Calculations on monoclinic IrRh$_{5}$Co$_{8}$ (C2) with MACE-MPA-0 (machine-learned potential) yield an atomic volume of 12.6 Å^3/atom.
With r²SCAN+rVV10, we obtain for AgMnInTe3 (P1) a largest atomic spin magnetic moment of 4.460 Bohr magnetons.
Calculations on a neutral lithium vacancy (V$_\text{Li}$) (site 6 of 6) in monoclinic lithium orthotantalate (P2/c) (48-site supercell, all Δμ = 0 relative to the elemental phases) with MACE-MPA-0 (machine-learned potential) yield an E$_{form}$ of 3.18 eV.
Calculations on tetragonal YBiS (P4/nmm) with LDA (remark: doubtful) yield a density of states within about 0.4 eV of the Fermi energy of 0.148 states/eV per atom.
Calculations on a neutral hafnium vacancy (V$_\text{Hf}$) (site 2 of 3) in trigonal Hf$_{2}$Se$_{3}$ (P$\bar{3}$1c) (40-site supercell) with HSE06 yield a density of states within about 0.4 eV of the Fermi energy of 0.297 states/eV per atom.
With r2SCAN, we obtain for zirconium-site yttrium (Y$_\text{Zr}$) (6-fold site) in hexagonal zirconium monoxide (P$\bar{6}$2m) (1-in-18 replacement) a density of states within about 0.4 eV of the Fermi energy of 0.132 states/eV per atom.
Calculations on tetragonal Ti$_{4}$Pt$_{5}$Zn (P4/mmm) with HSE06 yield a density of states within about 0.2 eV of the Fermi energy of 0.660 states/eV per atom.
Calculations on Sn substituting for Pb (4-fold site) in Pb7F12Br2 (P-6) (1 in 14) with LDA yield a substitution energy of 0.36 eV.
With HSE06, we obtain for a (111)-oriented film of Hf$_{2}$Co$_{6}$B (roughly 9 angstroms thick, using the ordered phase's crystallographic axes, outermost cobalt atoms replaced by iron) a magnetic moment of 1.05 μB per atom.
With r2SCAN, we obtain for Pd substituting for V in Y2V2O7 (Fd-3m) (1 in 8) a density of states within about 0.4 eV of the Fermi energy of 0.182 states/eV per atom, a spin polarization P close to the Fermi level of 98.60 %, a net spin magnetic moment per cell of 7 Bohr magnetons and a largest atomic spin magnetic moment of 0.882 Bohr magnetons.
Calculations on neutral interstitial lithium (Li$_\text{i}$) in orthorhombic BaSrAl$_{4}$O$_{8}$ (Imm2) (28-site supercell, all Δμ = 0 relative to the elemental phases) with HSE06 (remark: doubtful: it includes the strain energy of another functional's geometry) yield an E$_{form}$ of 1.90 eV.
Calculations on a (110) slab of half-Heusler ThRhSb (7.0 Å thick film) with PBEsol yield a surface energy per unit area of 1.28 J m⁻².
With r2SCAN, we obtain for ZrCuGeAs (P4/nmm) a density of states within about 0.4 eV of the Fermi energy of 0.195 states/eV per atom.
With OFR2, we obtain for iridium-site cadmium (Cd$_\text{Ir}$) in tetragonal iridium oxide (P4$_{2}$/mnm) (1-in-8 replacement) a density of states within about 0.4 eV of the Fermi energy of 0.537 states/eV per atom.
Calculations on a (001) slab of monoclinic Ir$_{2}$In$_{5}$ (C2/c) (3.8 Å thick film) with PBEsol yield a density of states within about 0.2 eV of the Fermi energy of 0.647 states/eV per atom.
Calculations on a (10$\bar{1}$0) slab of hexagonal WRh$_{5}$ (P$\bar{6}$2m) (8.1 Å thick film) with r²SCAN+D3(BJ)-ATM+SOC (remark: doubtful: it includes the strain energy of another functional's geometry) yield a surface energy per unit area of 3.07 J m⁻².
Calculations on a neutral Zn vacancy (site 3 of 8) in Zn8S5SeTe2 (P3m1) (48-atom cell, from the pure elements) with r2SCAN (remark: doubtful: it includes the strain energy of another functional's geometry) yield an E$_{form}$ of 3.22 eV.
With PET-OMat-S (machine-learned potential), we obtain for hexagonal Ti$_{4}$SnPN$_{2}$ (P$\bar{6}$m2) an atomic volume of 13.4 Å^3/atom.
Calculations on neutral phosphorus on the arsenic site (P$_\text{As}$) in orthorhombic GaAl$_{3}$P$_{2}$As$_{2}$ (Cmm2) (32-site supercell) with r²SCAN+rVV10 yield a theoretical largest E$_{g}$ near the Fermi energy of 1.587 eV and a theoretical HOMO-LUMO energy gap ΔE$_{HL}$ of 1.587 eV.
With r²SCAN-L, we obtain for neutral interstitial hydrogen (H$_\text{i}$) in stillwellite-type lead borophosphate (24-site supercell) a theoretical largest E$_{g}$ near the Fermi energy of 4.293 eV and a theoretical HOMO-LUMO energy gap ΔE$_{HL}$ of 0.000 eV.
Calculations on neutral tantalum on the hafnium site (Ta$_\text{Hf}$) in rhombohedral Hf$_{3}$Zr$_{3}$TaN$_{8}$ (R$\bar{3}$m) (30-site supercell) with HSE12s yield a density of states within about 0.4 eV of the Fermi energy of 0.255 states/eV per atom.
Calculations on indium-site zinc (Zn$_\text{In}$) in tetragonal In$_{2}$AlTe$_{4}$ (I$\bar{4}$2m) (1-in-8 replacement) with AM05 (remark: doubtful: it includes the strain energy of another functional's geometry) yield a substitution energy of -0.63 eV.
With r2SCAN, we obtain for a (100) slab of tetragonal Mo$_{4}$Cr$_{3}$ (I4/mmm) (4.5 Å thick film) (remark: doubtful) a density of states within about 0.2 eV of the Fermi energy of 0.841 states/eV per atom.
With r²SCAN+D3(BJ), we obtain for monoclinic Mo$_{3}$VSe$_{7}$Te (Cm) a density of states within about 0.4 eV of the Fermi energy of 0.409 states/eV per atom.
Calculations on a (110) slab of tetragonal IrNiO$_{4}$ (I4$_{1}$md) (8.8 Å thick film) with LDA yield an electron work function of 6.62 eV.
Calculations on the (110) surface of CsRbTe3 (Cmc21) (6.8 Å film) with PBEsol yield a theoretical electronic band gap of 1.14 eV.
With r2SCAN, we obtain for a neutral gallium vacancy (V$_\text{Ga}$) in monoclinic AgGa$_{2}$Al$_{5}$ (C2/m) (32-site supercell) an average outward displacement of the defect's nearest neighbors of -0.065 angstrom and a maximum atomic displacement in the host lattice of 0.145 angstrom.
Calculations on Mn substituting for Mg in MgSc3S (Pm-3m) (1 in 8) with HISS (remark: doubtful) yield a density of states within about 0.4 eV of the Fermi energy of 0.533 states/eV per atom, a spin polarization P close to the Fermi level of 3.17 %, a net spin magnetic moment per cell of 1.939 Bohr magnetons and a largest atomic spin magnetic moment of 4.946 Bohr magnetons.
With r²SCAN+SOC, we obtain for a (0001) slab of rhombohedral Au$_{2}$AgZn$_{4}$ (R$\bar{3}$m) (13.8 Å thick film) a density of states within about 0.2 eV of the Fermi energy of 0.271 states/eV per atom.
With HSE06, we obtain for zinc-site lead (Pb$_\text{Zn}$) in chalcopyrite zinc silicon arsenide (I$\bar{4}$2d) (1-in-10 replacement) a length of lattice vector a of 5.702 angstrom, a lattice parameter c of 10.95 angstrom, a mean distance between the dopant and its 4 nearest neighbours of 2.837 angstrom and a relative change in mean atomic volume of 2.670 %.
Calculations on cubic Cu$_{3}$Sn (Pm$\bar{3}$m) with r2SCAN yield a density of states within about 0.2 eV of the Fermi energy of 0.264 states/eV per atom and a ⟨v$_{F}$⟩ of 11.41 10⁵ m/s.
Calculations on a (010) slab of orthorhombic TlCdSb (Pnma) (7.4 Å thick film) with r2SCAN yield an ionization energy of 4.28 eV.